When perovskite SrTiO3 with 1 Hf for Ti in 4 formula units (stress-free, space group P1, pseudocubic axes a ≤ b ≤ c) is calculated with DFT (PBEsol) (remark: the same calculation in r2SCAN+rVV10 missed its lab check; the cell is polar, so this may be a frozen ferroelectric's response; omits the quantum motion that keeps real SrTiO3 non-polar), the soft-mode frequency along the a axis is 90 1/cm, the soft TO mode frequency for E ∥ b is 92 1/cm, the wavenumber of the soft transverse optical phonon polarised along c is 45 1/cm, the soft-mode fraction of the ionic dielectric tensor component ε_ion,aa is 0.20, the soft-mode fraction of the ionic dielectric constant along b is 0.17 and the soft-mode fraction of the ionic dielectric constant along c is 0.18.